First-principles data

Ni2Cu (C2/c), (001) face, t_film = 6.1 Å by HSEsol (remark: doubtful: the cells may be in different spin or electronic states, so their differences needn't come from the stated change) → net magnetic moment μ 0.59 μ_B/atom
Ba4TiCoO8 (Cmmm) by DFT-PBEsol → net magnetic moment μ 0.07 μ_B/atom
CsTiTe2 (C2/c) by r²SCAN+SOC → net magnetic moment μ 0.25 μ_B/atom
Mn2CoSb (F-43m), (110) face, t_film = 4.2 Å by DFT (r2SCAN) → net magnetic moment μ 2.38 μ_B/atom
Sr2MnO3Cl (P4/nmm) by hybrid DFT (HSE06) → net magnetic moment μ 0.57 μ_B/atom
FeCo5Al4 (P4/mmm), (110) face, t_film = 4.0 Å by DFT (r2SCAN) → net magnetic moment μ 0.99 μ_B/atom
FePd2Cu (I4/mmm), (100) face, t_film = 7.8 Å by TASK → net magnetic moment μ 1.04 μ_B/atom
Pt4Au, thin (101)-oriented layer, approx. thickness: 10 Å, orientation: {531} (parent cubic basis), substitution: Ni for outermost Pt by hybrid DFT (HSE06) → net magnetic moment μ 0.41 μ_B/atom
KH2MnPO5 (Pmn21) by LDA+U (remark: not the ground state) → net magnetic moment μ 0.50 μ_B/atom
Co3Si (Pm-3m) by DFT (r2SCAN) → net magnetic moment μ 1.13 μ_B/atom
Fe2GeO5 (Cmcm), (001) face, t_film = 4.7 Å by DFT-PBEsol → net magnetic moment μ 0.80 μ_B/atom
Fe5Co6Al (Immm), (001) face, t_film = 11.9 Å by DFT-PBEsol → net magnetic moment μ 1.88 μ_B/atom
La2Rh2Bi, thin (100)-oriented layer, ~8 Å thick, indexed on the ordered crystal's axes, outermost La replaced by Nd by DFT-PBEsol → net magnetic moment μ 0.65 μ_B/atom
RbKMoCl4Br2 (C2) by hybrid DFT (HSE06) → net magnetic moment μ 0.22 μ_B/atom
Fe7Co2 (P-3m1) by DFT (LDA) → net magnetic moment μ 2.28 μ_B/atom
Na3Li3Zn2NiO6 (P31m) by LDA+U → net magnetic moment μ 0.13 μ_B/atom